DFT results

TiVAl2 [P4/mmm] was studied in r2SCAN, where its Ti 3d PDOS per atom integrated over occupied states equals 3.0, its Ti 3d-band center vs. EF (occupied states) equals -1.49 eV, its V 3d PDOS per atom integrated over occupied states equals 4.0, its V 3d-band center vs. EF (occupied states) equals -1.87 eV, its Al 3p PDOS per atom integrated over occupied states equals 2.4 and its Al 3p-band center vs. EF (occupied states) equals -3.37 eV.
Within r²SCAN shifted to the HSE06 gap, Ga3O3(PO4) [R3m] is found to have a zero-frequency electronic refractive index of 1.73, an optical dielectric constant of 3.01, a refractive index at a wavelength of 589 nm of 1.75, an optical anisotropy Δn in the long-wavelength limit of 0.008, a birefringence at a wavelength of 589 nm of 0.009 and an Abbe no. of 61.
Within HSE06, Cs4OCl [C2/c] is found to have a theoretical energy gap of 0.0 eV.
Within r2SCAN, MnPd3Sn [C2/c] is found to have a plasma energy ħω_p of 4.11 eV, a vF,rms of 5.41 ×10⁵ m/s, a resistivity–mean free path product (ρλ) of 16.6 ×10⁻¹⁶ Ω m², a ħω_p,min of 3.19 eV, a largest principal plasma frequency of 5.17 eV and a figure of merit ρλ along the optimal transport axis of 11.1 ×10⁻¹⁶ Ω m².
ZrAtBr2 [Ama2, orthorhombic] was studied in r²SCAN+rVV10, where its minimum Zr–Br interatomic distance equals 2.70 angstrom and its minimum Zr–At interatomic distance equals 2.98 angstrom.
CeScS3 [Pnma] was studied in r²SCAN shifted to the HSE06 gap, where its direct absorption onset at α = 1 μm⁻¹ equals 2.82 eV, its theoretical energy difference ΔE (absorption onset minus band gap) equals 0.00 eV, its direct absorption onset at α = 10 μm⁻¹ equals 4.23 eV, its optical absorption coefficient for vertical transitions at a wavelength of 589 nm equals 0.00 per μm and its limiting efficiency of a 0.5-micrometre-thick solar cell based on the direct absorption spectrum equals 6.0 %.
BaNd2PdO5 [P4/mbm, tetragonal] was studied in r2SCAN (remark: 4f levels left out), where its linear pressure coefficient of Eg equals 23.7 meV/GPa, its theoretical slope of Eg versus the natural logarithm of volume equals -3.17 eV, its theoretical direct-gap volume deformation potential aV equals -2.72 eV and its inverse volume compressibility equals 134 GPa.
Within r2SCAN, Yb5Si3 [P63/mcm, hexagonal] is found to have a net magnetization of 0.2 μ_B/atom.